Crystal, Case, Functional, Remark, Result
"C54-TiSi2(111) surface step SiH2I2(a) → SiHI2(a) + H(a) (Si-terminated, 4.4 CH3CH(CH3)O/nm² preadsorbed)", 1.36 nm² of surface per periodic cell, harmonic transition-state theory on r²SCAN+rVV10//rev-vdW-DF2, "the same calculation in rev-vdW-DF2 missed its lab check on clean surfaces' barriers; the surface itself rearranges; the layer rearranges into a lower form than its reference; an adsorbed state may be short-lived; the layer has a lower arrangement that the search missed; counts from the reactant's rearranged layer; the top may be too high, as its layer is in a higher form than the reactant's; the search may have missed a lower arrangement of the layer", log10(k_f/s⁻¹) at 200 °C -11.5; log10(k_f/s⁻¹) at 300 °C -7.3; log10(k_f/s⁻¹) at 400 °C -4.4
amorphous gallium zinc oxide with an atomic Ga:Zn ratio of 1:1, "O atom (bonded to 1 Ga and 2 Zn; to 2 Ga and 1 Zn without the defect; 3.69 Å from the defect) at interstitial H (charge -1; as a hydroxyl; nearest metals Ga at 2.4 Å, Zn at 2.5 Å, Zn at 2.5 Å, Ga at 2.8 Å and Ga at 3.0 Å)", HSE06 on r²SCAN geometries, such values missed their lab check; a learned potential made the glass; metals trap two of the electrons, ¹⁷O C_Q -3.47 MHz
the reaction CH3CH(CH3)NCC* → CH3CH(CH3)N* + C2* on Co/Si-terminated CoSi2(110), -, harmonic transition-state theory on RPBE//rev-vdW-DF2, -, "log10(k_f/s⁻¹) at 200 °C 8.1; log10(k_f/s⁻¹) at 300 °C 9.0; log10(k_f/s⁻¹) at 400 °C 9.7; log₁₀(k_−1/s⁻¹), reverse step, per site with θ = 1 for each reacting adsorbate, T = 300 °C 3.5"
amorphous HfO2 on an amorphous Al2O3 substrate, Hf atom (bonded to 7 O at 2.02 to 2.36 Å; 1.7 Å from the defect's centre; 0.6 Å into the amorphous HfO2 from the interface) at an O vacancy (charge +2; 0.5 Å into the amorphous HfO2 from the interface) in a stack, r²SCAN ΔSCF on HSE06 geometries, atoms' shifts narrowly missed their lab check; one small model of the interface; includes a wider rearrangement of the stack; atoms move off their sites; the frozen core made Hf's shifts 21% too large in test molecules, Hf 4f core-level shift relative to the same atom in the defect-free structure 0.14 eV